Simulation summary

crystal & space group & method & result \\
\hline
SrRh2GaSn & #129 & r²SCAN & real permittivity ε′ at 633 nm -4.8; absorptive part ε_2 of the complex permittivity for 633 nm light 16 \\
SrZrGe2O7 & C2 & r²SCAN & electron effective mass along the c axis 0.46 m0; m_e* (⊥ bc) 0.50 m0; b-axis electron effective mass 0.59 m0 \\
antimony sulfate & #14 & r²SCAN & m_e* at 3° from the (100) plane normal 1.3 m0; b-axis electron effective mass 1.7 m0; electron effective mass along a direction 3° from [001] 14 m0 \\
Zr2TiPt9 & #123 & r²SCAN & closest Pt–Pt contact distance 2.77 angstrom; distance between the nearest titanium and platinum atoms 2.77 angstrom; distance between the nearest zirconium and platinum atoms 2.82 angstrom \\
ScFe4P12 & #204 & r²SCAN & V/N 13.5 Å3/atom \\
C16H17AlBrNS & #2 & r2SCAN+rVV10 & electric field gradient V_zz at N -4.63 ×10²¹ V/m²; asymmetry parameter η of the N EFG tensor 0.77; unsigned quadrupole coupling constant (QCC) of N 2.29 MHz; highest nuclear quadrupole resonance frequency of nitrogen 2.15 MHz; electric field gradient V_zz at Al 6.88 ×10²¹ V/m²; asymmetry parameter η of the Al EFG tensor 0.11 \\
Sc3NiRh2 & #123 & r²SCAN & optical reflectivity R at 450 nm 31 %; optical reflectivity R at 550 nm 39 %; optical reflectivity R at 633 nm 54 %; optical reflectivity R at 650 nm 56 % \\
AgIrAsO6 & P-31c & r²SCAN & Pugh's ductility index (B/G) 2.91; speed of sound (longitudinal) 4.41 km/s; transverse wave speed c_T 2.14 km/s; mean sound speed 2.40 km/s; T_Debye 315 K; minimum lattice thermal conductivity 0.93 W/mK \\